Pt2YLa [Amm2] was studied in WC, where its density of states within about 0.2 eV of the Fermi energy equals 0.673 states/eV per atom and its mean magnitude of the group velocity on the Fermi surface equals 4.792 10⁵ m/s.

Mg2Sc2Zn [I4/mmm] was studied in r2SCAN+rVV10, where its density of states within about 0.4 eV of the Fermi energy equals 0.767 states/eV per atom.

Cs2SrCaI2Br4 [I4/mmm] was studied in r2SCAN, where its formation energy from the elements equals -2.2 eV/atom.

LaBrI2 [Cmcm] (-1.5% biaxial strain in the (010) plane) was studied in HSE06+D3 (remark: without LO-TO splitting), where its top zone-centre optical mode equals 170 1/cm.

Within vdW-DF-cx, PdFeSc2 [P4/mmm] is found to have a theoretical bandgap of 0.0 eV.

Within optB88-vdW, BiCaS2Br [C2/m] is found to have a harmonic mean of the directional hole effective masses of 2.102 mₑ.

CdLi2I4 [I-42m] was studied in r2SCAN+rVV10, where its formation energy from the elements equals -1.3 eV/atom.

Ga5InTe3Se3 [Cm] was studied in rVV10 (remark: without LO-TO splitting), where its top zone-centre optical mode equals 268 1/cm.

GaAl2InAs2Sb2 [Pm] was studied in MS0, where its volume equals 27 Å³/atom.

Within PBEsol, Ti6Al2C [P-62m] (on the lattice of Ti6Ga2C) is found to have a ρ(300 K) of 55 μΩ-cm.

Within r2SCAN, Li4W5Ta [Cmmm] (remark: doubtful: the cell and its end members may not have kept one structure) is found to have a Ta3Li2–W3Li2 mixing energy (I4/mmm endmembers as reference) of 42.87 meV atom⁻¹.

Zn3HgBeS5 [R3m] was studied in PBEsol, where its theoretical bandgap equals 1.0 eV.